## Sc4MgRhGa2 (R-3m)
DFT (r2SCAN) results
imaginary part of the interband dielectric function at 3 eV: 12
imaginary part of the interband dielectric function at 5 eV: 9.4

## Mg2SbN (P63/mmc)
DFT (r2SCAN) results
imaginary part of the interband dielectric function at 0.5 eV: 0.03
imaginary part of the interband dielectric function at 0.75 eV: 0.39
imaginary part of the interband dielectric function at 1 eV: 0.97
imaginary part of the interband dielectric function at 1.25 eV: 1.0
imaginary part of the interband dielectric function at 1.5 eV: 1.0
imaginary part of the interband dielectric function at 2 eV: 11

## Sc3Zr3IrTe2 (P-62m)
DFT (r2SCAN) results
imaginary part of the interband dielectric function at 3 eV: 11
imaginary part of the interband dielectric function at 5 eV: 7.8

## Ca2Ni2Zn (Immm)
DFT (r2SCAN) results
imaginary part of the interband dielectric function at 0.5 eV: 43
imaginary part of the interband dielectric function at 0.75 eV: 30
imaginary part of the interband dielectric function at 1 eV: 25
imaginary part of the interband dielectric function at 1.25 eV: 21
imaginary part of the interband dielectric function at 1.5 eV: 17
imaginary part of the interband dielectric function at 2 eV: 13